Formula, Space group, System, Method, Remark, Result
Co9Ga8Sn2, P4/mmm, "(001) surface, slab: large", RPBE, -, chlorine adsorption energy calculated with the RPBE functional -0.29 eV
Zr6Zn7Al13, Cmmm, (010) surface, RPBE, -, chlorine adsorption energy calculated with the RPBE functional -1.43 eV; RPBE E_ad(OH) -1.13 eV; Cl adsorption energy minus OH adsorption energy (RPBE) -0.30 eV
Ni6GaGe2Sb, P3m1, -, RPBE, -, chlorine adsorption energy calculated with the RPBE functional -0.83 eV
Ni3SnGe2, Immm, slab: large, RPBE, −1.00 eV and −1.05 eV on other faces, chlorine adsorption energy calculated with the RPBE functional -0.55 eV
Ti4GaGe3Sb3Te, Pm, (10-1) surface, RPBE, -, chlorine adsorption energy calculated with the RPBE functional -1.78 eV